DFT results

InGaZnO4 (amorphous, quench rate = 270 K/ps), O atom (neighbours Ga at 1.86 Å (which has 5 O), Ga at 1.87 Å (3 O), Zn at 1.95 Å (5 O); 3.23 Å from the defect) at an O vacancy (charge 0; the missing O was bonded to 1 In, 2 Ga and 1 Zn; nearest metals Ga at 1.5 Å, Zn at 1.7 Å, Ga at 2.4 Å, In at 2.5 Å and In at 3.5 Å) by HSE06 on r2SCAN geometries (remark: such values missed their lab check; a learned potential made the glass; the sign means little, as η is near 1) → ¹⁷O NMR quadrupolar coupling parameter C_Q 5.54 MHz, quadrupolar asymmetry parameter ηQ 0.88
Si(110) slab with the remaining surface sites capped by H atoms, reaction AsH2* + H* → AsH* + H2(g) (elimination from an adsorbed fragment; the group's H leaves with the other site's H) at two bonded surface atoms (Si-AsH2 and Si-H), slab area 1.25 nm² per cell by HSE06-D3(BJ)//r2SCAN+rVV10 (remark: not checked against measurements; a spin crossing wasn't calculated) → reaction barrier 2.11 eV, effective activation barrier E_eff (maximum height of any state above any preceding state, desorption included) 2.11 eV
(0001) face of beta-Si3N4 bearing 6.0 NH2 and 6.0 NH species per square nanometre, C atom (in C6O6W; bonded to O and W, and to N of the surface) of reacted W(CO)6 (turned into C6H2NO6W (with NH2 from the slab, on Si)), surface coverage 0.67 nm⁻² by r2SCAN ΔSCF on r2SCAN+rVV10 geometries (remark: its lab check passed, but had no case like this; other products may be lower; less sure, as electrons probably drifted into a level that the hole pulls down) → C 1s BE (vs. E_vac of the adsorbate-free surface, one-point calibration to experiment) 290.86 eV
the first intermediate in the aqueous cleavage of the Sc-N bond of Sc(OH)2(H2O)-NHSc(OH)2(H2O) (a cluster model of ScN) by H2O2 (keeping its O-O bond), 3 further explicit waters, etchant at 1 mol/L, a path on which the metal first binds the new group; at this point: with the bond whole and a new group other than water on the metal by B3LYP-D4/C-PCM → Sc–N(leaving group) distance 2.193 Å
a-SiO2 with a surface OH coverage of 4.1 per nm², reaction O-H* + MoO2Cl2 → O-MoO2Cl* + HCl at a full inhibitor layer of butylphosphonic acid (bound by BuPO3H2 + OH* → PC4H10O3* + H2O; 3.4 per nm²), less one molecule per cell,, 1.45 nm² slab cell, gas phase at 10 Pa by transition-state theory on ωB97M-V//r2SCAN+rVV10 (remark: not checked against measurements; an unconfirmed saddle; one patch of a glass that a learned potential made; the separated products may be too high; the slab has a lower form; with estimated vibrations) → log10 of the site-normalised net rate (s⁻¹) at 250 °C, parallel reactions not considered 0.5, log10 of the site-normalised net rate (s⁻¹) at 400 °C, parallel reactions not considered 0.3, log10 of the site-normalised net rate (s⁻¹) at 550 °C, parallel reactions not considered 0.2
Si at the Σ7 (21-30)[0001] symmetric tilt grain boundary in hcp Ru, one solute atom per 0.61 nm² by RPBE (remark: only its sign in r2SCAN was checked against measurements; the host has moments that may be an artifact) → change in Griffith work of interfacial separation per solute atom (Rice-Wang, negative if embrittling), solute at the energetically preferred site on either fracture surface -0.52 eV
monoclinic hafnium oxide (space group #14), tin incorporated on the hafnium sublattice, net charge -2 e by r2SCAN meta-GGA (remark: such values missed their lab check, which had only other elements) → Hf 4f binding energy shift relative to defect-free bulk in the initial-state approximation (single atom 3.3 Å from the defect centre) -0.47 eV, Hf 4f binding energy shift relative to defect-free bulk in the initial-state approximation (single atom 3.4 Å from the defect centre) -0.49 eV, average initial-state Hf 4f core-level shift (CLS, binding-energy scale) from pristine bulk for 2 atoms in the shell 3.5 Å from the defect center, lower in value of the shell's 2 environments -0.47 eV, initial-state Hf 4f core-level binding energy shift relative to the pristine crystal, averaged over 2 atoms at 3.5 Å from the defect center (higher value of 2 inequivalent site types at that distance) -0.40 eV, Hf 4f binding energy shift relative to defect-free bulk in the initial-state approximation (single atom 3.6 Å from the defect centre) -0.45 eV
superlattice of alternating (111) layers of perovskite SrTiO3 and BaTiO3, 2 and 2 cation planes in turn, stress-free, space group Cm, pseudocubic axes a ≤ b ≤ c, single domain at 0 K and fixed strain by GGA-PBEsol (remark: the same calculation in r2SCAN+rVV10 missed its lab check; the cell is polar, so this may be a frozen ferroelectric's response; omits the quantum motion that keeps real SrTiO3 non-polar) → mean static relative permittivity 113, out-of-plane static relative permittivity 120, εs along a 127, static εr along b 119, static permittivity parallel to the c axis 92.3
model 2 of the SiO2/Si3N4 interface, O atom (bonded to 3 Si at 1.80 to 1.86 Å; 1.8 Å from the defect's centre; 2.1 Å into the amorphous Si3N4 from the interface) at a Si dangling bond (backed by three N) (charge +1; 2.0 Å into the amorphous Si3N4 from the interface) in a stack by r2SCAN ΔSCF on HSE06 geometries (remark: atoms' shifts narrowly missed their lab check; one small model of the interface; includes this model's interface dipole) → ΔEB(O 1s) referenced to the average line position inside the a-SiO2 layer without the defect 1.39 eV
ordered Hf0.5Zr0.5O2 (space group #4), antimony incorporated on the zirconium sublattice, ordered structure, atoms exchanged with the bulk elements by HSE06 hybrid DFT (remark: a hybrid suits this metal reservoir poorly; not checked against measurements) → formation energy (EF = Eg/2) 7.43 eV, equilibrium charge state for a mid-gap Fermi level 1 e, defect formation energy at the valence band maximum (q = +1) 4.56 eV, defect formation energy at the valence band maximum (q = -1) 11.07 eV
gas-phase reaction Si(nPr)(NMe2)3 → Si(NMe2)3 + nPr by a collision-limit estimate on r2SCAN-D4//PBE0-D3(BJ) (remark: not checked against measurements) → upper bound on log10(k∞/s⁻¹) at 200 °C -15.5, upper bound on log10(k∞/s⁻¹) at 300 °C -9.1, upper bound on log10(k∞/s⁻¹) at 400 °C -4.6
ML GeSe (structure type: SnS), in a form with the cell's two metals shifted opposite ways, on the polar form's lattice by r2SCAN+rVV10 (remark: not checked against measurements; the gap closes away from the polar form, so it's sensitive to the k-mesh) → energy relative to the polar phase 221.84 meV per 4-atom cell
aluminum in place of an tantalum atom in amorphous Ta4N, site-averaged by PBEsol on r2SCAN geometries (remark: not checked against measurements; a learned potential made the glass; some hops differ from the host atom's; sites were chosen for an easy hop of the host's atom) → energy gained on bringing a Ta vacancy from far away to a neighbouring site 0.01 eV, activation energy of the vacancy hop relative to that of Ta itself (difference in barriers minus vacancy binding) -0.37 eV
AbA/BcB/AbA/BaB/AbA-stacked 5-layer MoS2, stacking listed bottom to top, anions in uppercase by DFT-LDA (remark: not checked against measurements; the LDA lacks long-range dispersion) → interlayer binding energy Eb per interface 12.73 meV/Å^2
O-vacancy defect in a-In-Ga-Zn-O of metal composition In:Ga:Zn = 2:1:2 (atomic), site-averaged by DD-PBE0 (remark: a learned potential made the glass; not checked against measurements; in r2SCAN it would probably ionise first at most sites; a larger cell would probably lower r2SCAN's barrier at most sites) → lowest vacancy hopping barrier for a single hop in the 0 charge state 2.09 eV
amorphous In-Ga-Zn oxide (In:Ga:Zn = 1:3:2), Ga atom (bonded to 4 O; 3.56 Å from the defect) at an O vacancy holding one H (charge +1; as H on metal; the missing O was bonded to 1 In, 1 Ga and 1 Zn; nearest metals Zn at 1.8 Å, In at 2.2 Å, Ga at 2.7 Å, Zn at 3.3 Å and Zn at 3.7 Å) by r2SCAN meta-GGA (remark: not checked against measurements; a learned potential made the glass; without the cell's charged background, about 0.2 eV higher per unit of positive charge; with the core hole its sign may differ) → initial-state chemical shift of the Ga 1s binding energy from its mean in the defect-free film -0.10 eV, defect-induced initial-state shift in the Ga 1s binding energy of the same atom 0.02 eV